Calculated properties

Task: estimate the PBEsol result for MgZn2O3 (I4/mmm).
Answer: volume 9.6 A^3/atom

Q: What does rMS-RPBEl give for SrGaAlS₄ (P4/nbm)?
A: The volume is 24.9 A^3/atom.

Task: estimate the PBEsol result for ZrAuCu₄ (F-43m) (-1.6% biaxial strain parallel to (111)).
Answer: volume 13.3 A^3/atom

Q: What does r2SCAN give for Na2CdGeTe2Se2 (C2)?
A: The volume is 28.5 A^3/atom.

Q: What does HSE06 give for Ga3BSb4 (P-4m2)?
A: The volume is 25.9 A^3/atom.

Task: estimate the r2SCAN+D3(BJ)-ATM result for ordered Zn₀.₅Cd₀.₅HOF (Pm).
Answer: volume 10.1 A^3/atom

Q: What does PBEsol give for ordered Cd₀.₄Hg₀.₆Te (R3m)?
A: The volume is 34.4 A^3/atom.

Q: What does MACE-MPA-0 (machine-learned potential) give for Ca₂InSbO₆ (C2/m)?
A: The volume is 13.1 A^3/atom.

Task: estimate the PET-OMat-S (machine-learned potential) result for Sc₃CoPd₂Ag₃Zn₃ (Imm2).
Answer: volume 16.6 A^3/atom

Q: What does PBEsol give for W₃NbRh₂ (Fmm2)?
A: The volume is 15.8 A^3/atom.

Task: estimate the rVV10 result for Zr₃Te₅Se (R3).
Answer: volume 30.6 A^3/atom

Task: estimate the PET-OMat-S (machine-learned potential) result for WCoCu (Imm2).
Answer: volume 12.7 A^3/atom

Task: estimate the rVV10 result for ordered HfS₁.₅Te₀.₅ (P3m1).
Answer: volume 24.7 A^3/atom

Task: estimate the PET-OMAD-S (machine-learned potential) result for SrAuCuSi₂ (I-4m2).
Answer: volume 18.1 A^3/atom

Task: estimate the r2SCAN result for zinc-blende BeS (F-43m) (-0.5% biaxial strain in the (111) plane).
Answer: volume 14.3 A^3/atom

Task: estimate the HSE12s result for Pb4As2ClBr (P2/m).
Answer: volume 30.1 A^3/atom